According to rev-vdW-DF2, PdGeS3 in C2/m has a mean atomic volume of 21.6 Å³ per atom.